Simulation summary

Q: What does Meep, on r²SCAN with the gap of HSE06 give for Mn3InO6 (manganese indium oxide) (space group Ia-3, #206)?
A: The extinction ratio of the wire-grid polarizer at 193 nm is 38.2 dB and the wire grid polariser transmission at 193 nm is 26 %.